rhombohedral Pb₂CGe(112̄0) surface (R3m, No. 160), 6.1 Å film / PBE+D3 / vacuum work function: 3.32 eV
orthorhombic Re₂AlB₂(110) surface (Cmmm, No. 65), 11.7 Å film / DFT (LDA) / vacuum work function: 5.12 eV